Calculated properties

| Compound | Space group | Method | Remark | Result |
|---|---|---|---|---|
| HfS6Zr | Pm | r2SCAN+rVV10 | - | electrons per atom (filled shells, Hf 5d) 2.7; electrons per atom (filled shells, Zr 4d) 2.7; electrons per atom (filled shells, S 3p) 4.4; band centre from the valence band top (filled shells, S 3p) -2.83 eV |
| La3SnS6 | Cmc21 | r2SCAN+rVV10 | - | states at the Fermi level per eV per atom of its element (La 5d) 0.053; states at the Fermi level per eV per atom of its element (La 4f) 0.016; states at the Fermi level per eV per atom of its element (Sn 5s) 0.34; states at the Fermi level per eV per atom of its element (Sn 5p) 0.071; states at the Fermi level per eV per atom of its element (S 3p) 0.096 |
| TaNb5Ir2 | P-4m2 | r²SCAN | - | resistivity times mean free path along worst axis 15.1 ×10⁻¹⁶ Ω m² |
| Ge3MgRh4Sr2 | P-4m2 | r²SCAN | - | electrons per atom (filled shells, Rh 4d) 8.6; band centre from the Fermi level (filled shells, Rh 4d) -2.56 eV; electrons per atom (filled shells, Ge 4s) 1.5; band centre from the Fermi level (filled shells, Ge 4s) -9.17 eV; electrons per atom (filled shells, Ge 4p) 3.0; band centre from the Fermi level (filled shells, Ge 4p) -3.41 eV |
| Cl6MoNa2 | R-3 | r2SCAN+U+rVV10 | - | energy above hull 20 meV/atom; density 2.68 g/cm³ |
| Fe3GeSn2 | P6/mmm | r²SCAN | metallic, and in good metals electrons carry most of the heat | bulk over shear modulus 1.89; longitudinal sound speed 4.79 km/s; transverse sound speed 2.67 km/s; mean sound speed 2.97 km/s; Debye temperature 342 K; minimum lattice thermal conductivity 0.84 W/(m K) |
| Ga2MgZn10 | Fmmm | r²SCAN | - | reflectance (450 nm) 84 %; reflectance (550 nm) 84 %; reflectance (633 nm) 85 %; reflectance (650 nm) 85 % |
| BaZnNpO5 | C2/c | r2SCAN shifted to the HSE06 gap | - | onset of direct absorption at 1 per μm 4.35 eV; calculated onset above band gap 0.80 eV; onset of direct absorption at 10 per μm 4.54 eV; direct absorption at 589 nm 0.00 per μm; efficiency of an ideal solar cell 0.5 μm thick by direct absorption 0.0 % |
| Se2SnY4 | Cmcm | r2SCAN+rVV10 | - | mean Bader basin volume (Y) 19.4 Å³; mean Bader basin volume (Sn) 45.5 Å³; mean Bader basin volume (Se) 31.8 Å³ |
| MnCo3N | Pm-3m | r²SCAN | - | volume 10.5 Å³ per atom |
| MnAgAuZn | F-43m | r²SCAN | - | interband ε2 (0.5 eV) 66; interband ε2 (0.75 eV) 19; interband ε2 (1 eV) 17; interband ε2 (1.25 eV) 21; interband ε2 (1.5 eV) 8.0; interband ε2 (2 eV) 4.0 |
| AgAu2Pd | P4/mmm | r²SCAN | - | states at Fermi level with spin-orbit coupling 0.36 per eV per atom |